Computed values

Task: estimate the PBEsol+SOC result for Pt₂Co₃ in No. 164.
Answer: net magnetic moment μ 1.27 μ_B/atom

Task: estimate the GGA-PBEsol result for FeRh₃Al₂ in No. 123 ((001)-plane biaxial strain: -2.4%).
Answer: net magnetic moment μ 0.65 μ_B/atom

Q: What does PBEsol+U give for a two-dimensional crystal of AmOI?
A: The net magnetic moment μ is 2.00 μ_B/atom.

Q: What does DFT-LDA give for UAu₂ in No. 191 (remark: not the ground state)?
A: The net magnetic moment μ is 0.67 μ_B/atom.